Simulation summary

formula, symmetry, case, method, remark, result
Mg4In5Ga, -, "(001) film, about 14 Å thick (on the ordered crystal's own axes), with Hg for the outermost In", LDA, doubtful, DOS within ~0.2 eV of EF 0.420 states/eV per atom
CuGeAsSe, R3m, -, r2SCAN+SOC, -, DOS within ~0.2 eV of EF 0.129 states/eV per atom
Ti6NO2 (11-20) surface, P-31m, film thickness 10.2 Å, MGGAC, -, DOS within ~0.2 eV of EF 0.946 states/eV per atom
intermetallic Ni2AuIn2 (101) surface, P4/mbm, film thickness 12.0 Å, BEEF-vdW, -, DOS within ~0.2 eV of EF 0.590 states/eV per atom
WIr3, Pm-3m, -, HSEsol, -, DOS within ~0.2 eV of EF 0.515 states/eV per atom; avg. Fermi velocity vF 5.686 10⁵ m/s
CsRh2As2 (cesium rhodium arsenide), I4/mmm, "(101) surface, film thickness 7.7 Å", r²SCAN, -, DOS within ~0.2 eV of EF 0.699 states/eV per atom
Mg3PdAu, Cmcm, -, TM, -, DOS within ~0.2 eV of EF 0.302 states/eV per atom
SrCoSi (strontium cobalt silicide), P4/nmm, "(100) surface, film thickness 3.9 Å", r²SCAN, -, DOS within ~0.2 eV of EF 0.676 states/eV per atom
intermetallic LaYAgAl (110) surface, P4mm, film thickness 10.1 Å, v2-sregTM, -, DOS within ~0.2 eV of EF 0.942 states/eV per atom
BaMnCoP2, I-4m2, "(100) surface, 3.8 Å film", HSE06, -, DOS within ~0.2 eV of EF 0.142 states/eV per atom; spin polarization P close to the Fermi level 100 %; largest local magnetic moment (spin contribution) 4.008 Bohr magnetons
intermetallic Zr3Ir2RhAl3 (10-10) surface, P-62m, film thickness 12.2 Å, r²SCAN, -, DOS within ~0.2 eV of EF 0.681 states/eV per atom
intermetallic LaRhGa3, I4mm, -, LDA, -, DOS within ~0.2 eV of EF 0.614 states/eV per atom
HfGeS (100) surface, P4/nmm, film thickness 3.6 Å, PBEsol, -, DOS within ~0.2 eV of EF 0.532 states/eV per atom
CoAuIn3, P3m1, "(11-20) surface, 6.7 Å film", r²SCAN, -, DOS within ~0.2 eV of EF 0.605 states/eV per atom
Hf6AgSb2 (hafnium silver antimonide), P-62m, "(10-10) surface, film thickness 13.3 Å", r²SCAN, -, DOS within ~0.2 eV of EF 0.839 states/eV per atom
Nb2C, P-3m1, "(11-20) surface, 7.8 Å film", BLYP, -, DOS within ~0.2 eV of EF 0.638 states/eV per atom
Hf2ZrRhAu2Al3, Amm2, "(010) surface, 5.8 Å film", HSE06, -, DOS within ~0.2 eV of EF 0.464 states/eV per atom
intermetallic Mg3Ir2Ag, P4/mmm, -, r²SCAN, -, DOS within ~0.2 eV of EF 0.286 states/eV per atom
Y3Ir2AgIn3, P-62m, "(10-10) surface, 6.6 Å film", r²SCAN, doubtful, DOS within ~0.2 eV of EF 0.786 states/eV per atom
Hf4ZrC5 (hafnium zirconium carbide), I4/m, "(001) surface, film thickness 9.2 Å", PBEsol, -, DOS within ~0.2 eV of EF 0.180 states/eV per atom
intermetallic Hf6ZrTi2 (10-10) surface, P6/mmm, film thickness 12.6 Å, r²SCAN, -, DOS within ~0.2 eV of EF 1.112 states/eV per atom
MoVTe4 (molybdenum vanadium telluride), Cm, "sheet, 1-layer slab", rVV10, doubtful, DOS within ~0.2 eV of EF 0.485 states/eV per atom
intermetallic SrMgPd2, R-3m, -, BLYP, -, DOS within ~0.2 eV of EF 0.400 states/eV per atom; avg. Fermi velocity vF 5.933 10⁵ m/s
intermetallic MoPt5 (010) surface, Cmmm, film thickness 11.8 Å, r²SCAN, -, DOS within ~0.2 eV of EF 1.214 states/eV per atom